Computed values

formula & symmetry & theory & remark & result \\
\hline
Ce3PbP & Pm-3m & PBE & - & maximum on-site magnetic moment 0.70 μ_B; μ$_{0M}$ 0.19 T; absolute DOS spin polarization at E$_F$ 52 %; E(lowest non-FM order) − E(FM) 10 meV per magnetic atom \\
Co$_2$TiCl$_7$ & P2/c & r2SCAN+U+rVV10 & the magnetic order is undecided & maximum on-site magnetic moment 2.67 μ_B; μ$_{0M}$ 0.14 T \\
NaMn$_2$PO & P4mm & r²SCAN & - & maximum on-site magnetic moment 3.63 μ_B; μ$_{0M}$ 0.00 T; E(lowest non-FM order) − E(FM) -488 meV per magnetic atom \\
Zr$_3$CdAl$_3$ & P$\bar{6}$m2 & r²SCAN & - & maximum on-site magnetic moment 0.36 μ_B; μ$_{0M}$ 0.11 T; absolute DOS spin polarization at E$_F$ 23 %; E(lowest non-FM order) − E(FM) 28 meV per magnetic atom \\
KCoFeSe₂ & I4̄m2 & r²SCAN & the magnetic order is undecided & maximum on-site magnetic moment 3.26 μ_B; μ$_{0M}$ 0.00 T; absolute DOS spin polarization at E$_F$ 0.0 %; E(lowest non-FM order) − E(FM) -1 meV per magnetic atom \\
Ni$_7$O$_8$ & P4/mmm & PBE+U & - & maximum on-site magnetic moment 1.68 μ_B; μ$_{0M}$ 0.00 T; absolute DOS spin polarization at E$_F$ 0.0 %; E(lowest non-FM order) − E(FM) -19 meV per magnetic atom \\
CsTl$_2$CuF$_5$ & P4/mbm & r²SCAN & the magnetic order is undecided & maximum on-site magnetic moment 0.76 μ_B; μ$_{0M}$ 0.07 T; E(lowest non-FM order) − E(FM) 0.0 meV per magnetic atom \\
Nb$_2$V$_4$BeAl & P4/mmm & r²SCAN & - & maximum on-site magnetic moment 1.93 μ_B; μ$_{0M}$ 0.00 T; absolute DOS spin polarization at E$_F$ 0.0 %; E(lowest non-FM order) − E(FM) -250 meV per magnetic atom \\
CaFeCrO$_4$ & Imma & PBE & - & maximum on-site magnetic moment 3.39 μ_B; μ$_{0M}$ 0.28 T; E(lowest non-FM order) − E(FM) -272 meV per magnetic atom \\
Mn$_4$Sc$_3$N$_8$ & R$\bar{3}$m & r²SCAN & - & maximum on-site magnetic moment 2.53 μ_B; μ$_{0M}$ 0.86 T; absolute DOS spin polarization at E$_F$ 100 %; E(lowest non-FM order) − E(FM) 18 meV per magnetic atom \\
Fe$_8$Ga$_2$C & Cmmm & r²SCAN & the magnetic order is undecided & maximum on-site magnetic moment 2.79 μ_B; μ$_{0M}$ 0.94 T; absolute DOS spin polarization at E$_F$ 6 %; E(lowest non-FM order) − E(FM) -9 meV per magnetic atom \\
RbCr$_2$F$_6$ & P2$_1$2$_1$2$_1$ & r2SCAN+U & - & maximum on-site magnetic moment 3.10 μ_B; μ$_{0M}$ 0.00 T; E(lowest non-FM order) − E(FM) -5 meV per magnetic atom \\